AlGa<sub>3</sub>GeO<sub>8</sub> (Cm) by HSE06@PBE → calculated largest energy gap near the Fermi level 4.470 eV, calculated energy gap between occupied and unoccupied states 4.470 eV
GeIrRuSi (110) surface (P4mm), 10.3 Å thick by DFT-LDA (remark: doubtful: it includes the strain energy of another functional's geometry) → specific surface energy 1.5 J m-2
Ge<sub>5</sub>Si (010) surface (Imm2), 12.1 Å film with H-terminated surfaces by WC → ionization potential (IP) 4.3 eV
ordered Cd<sub>0.5</sub>Hg<sub>0.5</sub>Se<sub>0.5</sub>Te<sub>0.5</sub> (Pmm2) by DFT (PBE) → cell length a 4.558 Å, unit-cell edge length b 4.564 Å, lattice constant c 6.419 Å
GeSi3 (P2/m), (001) surface, 13.4 Å film, hydrogen-capped by DFT (PBEsol) → ionization potential (IP) 4.4 eV
ordered W<sub>0.5</sub>Mo<sub>0.5</sub>Si<sub>2</sub> (110) surface (P4/mmm), 9.0 Å thick by DFT (PBE) (remark: doubtful: it includes the strain energy of another functional's geometry) → specific surface energy 2.2 J m-2
ordered Na<sub>0.5</sub>Li<sub>0.5</sub>Pd<sub>3</sub> (C2/m), palladium-site platinum (Pt<sub>Pd</sub>) (next to 3 Li, 1 Na and 8 Pd), 16.7% Pt doping, +2% biaxial strain in the (001) plane ({101} in the parent tetragonal cell) by DFT (PBEsol) → cell length a 8.941 Å, unit-cell edge length b 3.932 Å, lattice constant c 7.545 Å, ⟨d<sub>NN</sub>⟩ (dopant site, 12-fold coordination) 2.745 Å, lattice volume change on a per-atom basis 0.347 %
GaTh<sub>2</sub> (101) surface (I4/mcm), 9.1 Å thick by DFT (PBEsol) → calculated energy band gap 0.0 eV